compound  space group  theory  result
YSc2N3  Immm  DFT (r2SCAN)  bulk modulus 194 GPa
NiVTi  #129  DFT (r2SCAN)  plasma frequency 3.40 eV; rms Fermi velocity 2.64 ×10⁵ m/s; resistivity times mean free path 12.3 ×10⁻¹⁶ Ω m²; lowest plasma frequency 3.07 eV; highest plasma frequency 3.56 eV; resistivity times mean free path along best axis 10.9 ×10⁻¹⁶ Ω m²
SnNi₆Mg₅  #65  DFT (r2SCAN)  states at the Fermi level per eV per atom of its element (Ni 3d) 0.74; states at the Fermi level per eV per atom of its element (Sn 5s) 0.052; states at the Fermi level per eV per atom of its element (Sn 5p) 0.50
Rb3Na2ReO6  C2/m  r2SCAN shifted to the HSE06 gap  refractive index at long wavelengths 1.88; electronic permittivity 3.55; refractive index at 589 nm 1.96; birefringence at long wavelengths 0.031; birefringence at 589 nm 0.035; Abbe number 15